rhombohedral GeTe (R3m), polar rhombohedral structure, in tension along [0001], other stresses relaxed
functional: r²SCAN
strain perpendicular to both the pulling direction and [2-1-10] at 1% axial extension: -0.2 %
strain perpendicular to both the pulling direction and [2-1-10] at 2.5% axial extension: -0.4 %
strain perpendicular to both the pulling direction and [2-1-10] at 5% axial extension: -0.7 %
strain perpendicular to both the pulling direction and [2-1-10] at 6.2% axial extension: -0.9 %
strain perpendicular to both the pulling direction and [2-1-10] at 6.9% axial extension: -1.0 %
strain perpendicular to both the pulling direction and [2-1-10] at 7.5% axial extension: -1.1 %